DFT results

1. amorphous Ni50W17B33 (at.%): r²SCAN (remark: a learned potential made the glass; this method failed its lab check) κe + κph at 300 K 4.97 W/(m K), electronic contribution to the thermal conductivity at 300 K 4.34 W/(m K), phonon contribution to the thermal conductivity at 300 K 0.63 W/(m K)
2. amorphous Zr80Cu20: r²SCAN (remark: a learned potential made the glass; this method failed its lab check) κe + κph at 300 K 5.32 W/(m K), electronic contribution to the thermal conductivity at 300 K 4.70 W/(m K), phonon contribution to the thermal conductivity at 300 K 0.62 W/(m K)
3. amorphous Zr76Cu24: r²SCAN (remark: a learned potential made the glass; this method failed its lab check) κe + κph at 300 K 5.37 W/(m K), electronic contribution to the thermal conductivity at 300 K 4.75 W/(m K), phonon contribution to the thermal conductivity at 300 K 0.62 W/(m K)
4. amorphous W50Ta24B26 (at.%): r²SCAN (remark: a learned potential made the glass; this method failed its lab check) κe + κph at 300 K 4.82 W/(m K), electronic contribution to the thermal conductivity at 300 K 4.27 W/(m K), phonon contribution to the thermal conductivity at 300 K 0.54 W/(m K)
5. amorphous W79B21: r²SCAN (remark: a learned potential made the glass; this method failed its lab check) κe + κph at 300 K 5.22 W/(m K), electronic contribution to the thermal conductivity at 300 K 4.64 W/(m K), phonon contribution to the thermal conductivity at 300 K 0.58 W/(m K)
6. amorphous Cu58Mo42 (at.%): r²SCAN (remark: a learned potential made the glass; the alloy has partly unmixed; some cells are partly ordered; this method failed its lab check) κe + κph at 300 K 6.81 W/(m K), electronic contribution to the thermal conductivity at 300 K 6.00 W/(m K), phonon contribution to the thermal conductivity at 300 K 0.81 W/(m K)
7. amorphous W51Y20Al12P17 (at.%): r²SCAN (remark: a learned potential made the glass; the alloy has partly unmixed; this method failed its lab check) κe + κph at 300 K 3.54 W/(m K), electronic contribution to the thermal conductivity at 300 K 3.14 W/(m K), phonon contribution to the thermal conductivity at 300 K 0.40 W/(m K)
8. amorphous Mo62Si10B28 (at.%): r²SCAN (remark: a learned potential made the glass; this method failed its lab check) κe + κph at 300 K 5.42 W/(m K), electronic contribution to the thermal conductivity at 300 K 4.75 W/(m K), phonon contribution to the thermal conductivity at 300 K 0.67 W/(m K)